First-principles data

r²SCAN+U, by a search for non-collinear orders gives Li2CuFeRh4O9 (R3m) a total magnetization from a noncollinear calculation of 0.00 μB per formula unit. r²SCAN+U, by a search for non-collinear orders predicts that MnO (P63/mmc) has a total magnetization from a noncollinear calculation of 0.00 μB per formula unit. r²SCAN+U, by a search for non-collinear orders predicts that ZnMn3O4 (P-43m) has a total magnetization from a noncollinear calculation of 0.00 μB per formula unit.